crystal & symmetry & system & theory & remark & result \\
\hline
monoclinic CrCuSrS$_3$ & P2$_1$/m, monoclinic & F substituting for S (next to 3 Cr), 16.7% F & PBEsol+DMFT & - & largest paramagnetic-state d-shell local moment at long times 3.936 Bohr magnetons; largest instantaneous d-shell magnetic moment 4.064 Bohr magnetons \\
orthorhombic Al$_4$PtNiCo$_6$Ir$_4$ & Fmmm, orthorhombic & - & PBEsol+DMFT & - & largest paramagnetic-state d-shell local moment at long times 0.634 Bohr magnetons; largest instantaneous d-shell magnetic moment 1.567 Bohr magnetons; quasiparticle mass enhancement 1.683 \\
D03 GaFe$_3$ & Fm$\bar{3}$m, cubic & Ge substituting for Ga, 1 in 8 & PBEsol+DMFT & - & largest paramagnetic-state d-shell local moment at long times 2.375 Bohr magnetons; largest instantaneous d-shell magnetic moment 2.646 Bohr magnetons \\
cubic CrMo$_2$W & F$\bar{4}$3m, cubic & (110) surface plane, 4.3 Å film & PBEsol+DMFT & - & largest paramagnetic-state d-shell local moment at long times 0.679 Bohr magnetons; largest instantaneous d-shell magnetic moment 2.215 Bohr magnetons; quasiparticle mass enhancement 1.302 \\
tetragonal Al$_3$PdRh$_2$ & P4/mmm, tetragonal & Ni substituting for Pd, 1 in 4 & PBEsol+DMFT & - & largest paramagnetic-state d-shell local moment at long times 0.073 Bohr magnetons; largest instantaneous d-shell magnetic moment 1.122 Bohr magnetons \\
B2 MnNi & - & Si substituting for Ni, 1 in 16 & PBEsol+DMFT & - & largest paramagnetic-state d-shell local moment at long times 3.518 Bohr magnetons; largest instantaneous d-shell magnetic moment 3.673 Bohr magnetons \\
Sc2Mn2Ga2C & C2/m & (100) surface, 13.0 Å film & PBEsol+DMFT & - & largest paramagnetic-state d-shell local moment at long times 3.782 Bohr magnetons; largest instantaneous d-shell magnetic moment 3.890 Bohr magnetons \\
skutterudite Fe$_4$BaSb$_{12}$ & - & - & PBEsol+DMFT & - & largest paramagnetic-state d-shell local moment at long times 0.619 Bohr magnetons; largest instantaneous d-shell magnetic moment 1.741 Bohr magnetons \\
L12 Mn3Ge & Pm-3m & - & PBEsol+DMFT & - & largest paramagnetic-state d-shell local moment at long times 2.844 Bohr magnetons; largest instantaneous d-shell magnetic moment 3.205 Bohr magnetons \\
Ti2FeCoSb2 & P-4m2 & neutral Fe vacancy, 24-atom cell & PBEsol+DMFT & - & largest paramagnetic-state d-shell local moment at long times 0.956 Bohr magnetons; largest instantaneous d-shell magnetic moment 1.875 Bohr magnetons \\
hexagonal Ni$_7$Ge & P$\bar{6}$m2, hexagonal & Co substituting for Ni (site 1 of 3), 7.14% Co & PBEsol+DMFT & - & largest paramagnetic-state d-shell local moment at long times 1.219 Bohr magnetons; largest instantaneous d-shell magnetic moment 1.734 Bohr magnetons \\
Co$_5$Ir$_4$ & - & (110) film, about 11 Å thick ({100} on the underlying cubic axes) & PBEsol+DMFT & - & largest paramagnetic-state d-shell local moment at long times 0.801 Bohr magnetons; largest instantaneous d-shell magnetic moment 1.659 Bohr magnetons; quasiparticle mass enhancement 1.718 \\
monoclinic NiCoIr$_6$ & C2/m, monoclinic & neutral vacancy on the Ir sublattice (next to 2 Co, 8 Ir and 2 Ni), 32-atom cell & PBEsol+DMFT & - & largest paramagnetic-state d-shell local moment at long times 0.639 Bohr magnetons; largest instantaneous d-shell magnetic moment 1.602 Bohr magnetons \\
cubic NbFePbBaO$_6$ & F$\bar{4}$3m, cubic & - & PBEsol+DMFT & - & largest paramagnetic-state d-shell local moment at long times 4.689 Bohr magnetons; largest instantaneous d-shell magnetic moment 4.719 Bohr magnetons \\
SrNi4SbAs2 & P4/mmm & neutral O interstitial, 32-atom cell & PBEsol+DMFT & - & largest paramagnetic-state d-shell local moment at long times 0.141 Bohr magnetons; largest instantaneous d-shell magnetic moment 1.027 Bohr magnetons \\
tetragonal CoIrLaP$_2$ & I$\bar{4}$m2, tetragonal & - & PBEsol+DMFT & - & largest paramagnetic-state d-shell local moment at long times 0.269 Bohr magnetons; largest instantaneous d-shell magnetic moment 1.402 Bohr magnetons \\
orthorhombic Ti$_3$SiO & Cmcm, orthorhombic & - & PBEsol+DMFT & - & largest paramagnetic-state d-shell local moment at long times 0.110 Bohr magnetons; largest instantaneous d-shell magnetic moment 1.614 Bohr magnetons \\
tetragonal CrNb$_4$N$_5$ & I4/m, tetragonal & (100) surface plane, 3.4 Å film & PBEsol+DMFT & - & largest paramagnetic-state d-shell local moment at long times 3.610 Bohr magnetons; largest instantaneous d-shell magnetic moment 3.763 Bohr magnetons \\
tetragonal FeCrLaP$_2$ & I$\bar{4}$m2, tetragonal & - & PBEsol+DMFT & - & largest paramagnetic-state d-shell local moment at long times 1.570 Bohr magnetons; largest instantaneous d-shell magnetic moment 2.463 Bohr magnetons \\
hexagonal CsMnBr$_3$ (cesium manganese tribromide) & P6$_3$/mmc, hexagonal & - & PBEsol+DMFT & not the ground state & largest paramagnetic-state d-shell local moment at long times 4.862 Bohr magnetons; largest instantaneous d-shell magnetic moment 4.875 Bohr magnetons \\
monoclinic Sb$_4$Te$_3$ & C2/m, monoclinic & Mn substituting for Sb (site 4 of 4), 1 in 24 & PBEsol+DMFT & - & largest paramagnetic-state d-shell local moment at long times 4.746 Bohr magnetons; largest instantaneous d-shell magnetic moment 4.775 Bohr magnetons \\
Co$_2$MoTi$_3$ & - & (101) film, about 9 Å thick ({310} on the underlying cubic axes), with Ir for the outermost Co & PBEsol+DMFT & - & largest paramagnetic-state d-shell local moment at long times 0.476 Bohr magnetons; largest instantaneous d-shell magnetic moment 1.778 Bohr magnetons; quasiparticle mass enhancement 1.351 \\
trigonal BaO$_6$PdSb & #149 & (11$\bar{2}$0) facet, 7.9 Å thick film & PBEsol+DMFT & - & largest paramagnetic-state d-shell local moment at long times 0.183 Bohr magnetons; largest instantaneous d-shell magnetic moment 1.213 Bohr magnetons; quasiparticle mass enhancement 1.088 \\
tetragonal MnPdLaGe$_2$ & I$\bar{4}$m2, tetragonal & (100) surface plane, 4.2 Å film & PBEsol+DMFT & - & largest paramagnetic-state d-shell local moment at long times 3.555 Bohr magnetons; largest instantaneous d-shell magnetic moment 3.697 Bohr magnetons \\
tetragonal Ni$_4$Co$_3$ & I4/mmm, tetragonal & - & PBEsol+DMFT & - & largest paramagnetic-state d-shell local moment at long times 1.109 Bohr magnetons; largest instantaneous d-shell magnetic moment 1.687 Bohr magnetons \\
L10 NiFe & P4/mmm, tetragonal & (110) surface plane, 5.2 Å film & PBEsol+DMFT & - & largest paramagnetic-state d-shell local moment at long times 2.657 Bohr magnetons; largest instantaneous d-shell magnetic moment 2.826 Bohr magnetons \\
monoclinic NbTa$_5$C$_3$Se$_6$ & Cm, monoclinic & - & PBEsol+DMFT & - & largest paramagnetic-state d-shell local moment at long times 0.079 Bohr magnetons; largest instantaneous d-shell magnetic moment 1.674 Bohr magnetons; quasiparticle mass enhancement 1.010 \\
SrCuCrAs2 & I-4m2 & Ca substituting for Sr, 1 in 5 & PBEsol+DMFT & - & largest paramagnetic-state d-shell local moment at long times 3.341 Bohr magnetons; largest instantaneous d-shell magnetic moment 3.641 Bohr magnetons \\
orthorhombic In$_3$Ti$_5$ & Cmmm, orthorhombic & Sn substituting for In (next to 4 In and 8 Ti), 1 in 12 & PBEsol+DMFT & - & largest paramagnetic-state d-shell local moment at long times 0.522 Bohr magnetons; largest instantaneous d-shell magnetic moment 1.719 Bohr magnetons \\
hexagonal Al$_3$FeZr$_3$Si$_2$ & P$\bar{6}$2m, hexagonal & - & PBEsol+DMFT & - & largest paramagnetic-state d-shell local moment at long times 0.309 Bohr magnetons; largest instantaneous d-shell magnetic moment 1.731 Bohr magnetons; quasiparticle mass enhancement 1.119 \\
B2 FeCo & Pm$\bar{3}$m, cubic & Cu substituting for Fe, 1 in 16 & PBEsol+DMFT & - & largest paramagnetic-state d-shell local moment at long times 2.443 Bohr magnetons; largest instantaneous d-shell magnetic moment 2.698 Bohr magnetons \\
CaCo2B2N & I4/mmm & Se substituting for N, 1 in 5 & PBEsol+DMFT & - & largest paramagnetic-state d-shell local moment at long times 0.329 Bohr magnetons; largest instantaneous d-shell magnetic moment 1.428 Bohr magnetons \\